{"compound": "indium telluride (InTe)", "space_group": "R3m", "system": "-4.5% biaxial strain in the (0001) plane, other dimensions held", "method": "r2SCAN+D3(BJ)", "E_strain [meV per atom]": 37.55, "avg. in-plane stress (+ = tension) [GPa]": -4.076}
{"compound": "BaCaBi2O4I2", "space_group": "Amm2", "system": "+1% biaxial strain in the (001) plane", "method": "HSEsol", "theoretical band gap [eV]": 3.69}
{"compound": "MgZnGeSiP4", "space_group": "I-4", "method": "LDA", "hole conductivity effective mass (directional harmonic mean) [m_e]": 0.328}
{"compound": "CeHI2", "space_group": "P63/mmc", "method": "HSE06+D3(BJ)", "remark": "doubtful: it includes the strain energy of another functional's geometry", "heat of formation [eV atom⁻¹]": -1.79}
{"compound": "V-Pd compound VPd", "space_group": "Pmma", "method": "rMS-RPBEl", "DOS within ~0.2 eV of EF [states/eV per atom]": 1.218, "average band velocity magnitude at EF [10⁵ m/s]": 2.829}
{"compound": "Ti-Pd compound Ti3Pd5", "space_group": "P4/mmm", "system": "+3% biaxial strain in the (001) plane", "method": "GGA-PBEsol", "atomic volume [Å³ per atom]": 15.6}
{"compound": "titanium niobium carbide (Ti4NbC4)", "space_group": "I4/m", "method": "GFN1-xTB (tight binding)", "bulk elastic modulus [GPa]": 233}
{"compound": "Cu-Pd-In compound CuPd2In3", "space_group": "P4/mmm", "method": "PET-MAD-S 1.6 (machine-learned potential)", "remark": "without LO-TO splitting", "top zone-centre optical mode [cm-1]": 159}
{"compound": "Zr2Ag2GaAl", "space_group": "P-6m2", "method": "GGA-PBEsol", "bulk elastic modulus [GPa]": 119}
{"compound": "Ba-Sr-Pd-Zn compound BaSrPd2Zn2", "space_group": "P-3m1", "method": "r²SCAN", "electrical resistivity at 300 K [micro-ohm cm]": 15.5}
{"compound": "cesium aluminum selenide (CsAlSe3)", "space_group": "Cc", "system": "+0.8% biaxial strain in the (001) plane", "method": "HSE", "theoretical lowest direct band-gap energy E_dir [eV]": 2.928}
{"compound": "Hf-Ti-Mo-Ni compound HfTiMoNi", "space_group": "P4mm", "method": "r²SCAN", "remark": "without LO-TO splitting", "top zone-centre optical mode [cm-1]": 274}